At the rev-vdW-DF2 level, solid Pb(C9H10NS2)2 (C9H10NS2 has SMILES CN(Cc1ccccc1)C(=S)[S-]) (molecular crystal, space group P2/c, 2 formula units per primitive cell) (remark: this method missed its lab check on differences between like compounds) shows a change in zero-point energy on sublimation of -4.9 kJ/mol.